Crystal, Space group, Case, Method, Result
trigonal Zr3TiC2Sn2, P3m1, -, PBEsol+DMFT, largest lasting moment of a d shell in the paramagnet 0.102 μB; largest instantaneous moment of a d shell 1.560 μB; mass enhancement of the quasiparticles 1.035
orthorhombic Ba2SnBi2, Ibam, -, DFT (PBEsol), energy of formation -0.6 eV per atom
orthorhombic K2Li4SbAs, Pmm2, biaxially strained by +2.25% in the (001) plane, r2SCAN meta-GGA, calculated smallest direct gap 1.222 eV
tetragonal Ti4IrCo, P4/mmm, sheared by +3.6% between the [100] and [001] axes, r2SCAN meta-GGA, net moment 0.1 μB per atom
cubic Ta6IrRh, Pm-3, same cell size and shape as Mo6IrRh, HSE06 hybrid DFT, calculated band gap 0.0 eV
PdAs2O6, P-31m, -1% biaxial strain in the (10-10) plane, DFT (PBEsol), volume 11 Å³ per atom
Y2Mn3NiSi4, P-4m2, -, PBEsol+DMFT, largest lasting moment of a d shell in the paramagnet 2.166 μB; largest instantaneous moment of a d shell 2.713 μB
tetragonal Ti6Fe2Co3Ir, I4mm, -, PBEsol+DMFT, largest lasting moment of a d shell in the paramagnet 0.644 μB; largest instantaneous moment of a d shell 1.702 μB; mass enhancement of the quasiparticles 1.641